Crystal & System & Functional & Mean density of states in a window of roughly ±0.4 eV centred on E$_{F}$ [states/eV per atom] \\
\hline
ε-titanium monoxide & Pb$_\text{Ti}$ (6-fold site), x_Pb = 11.1% & rev-vdW-DF2 & 0.248 \\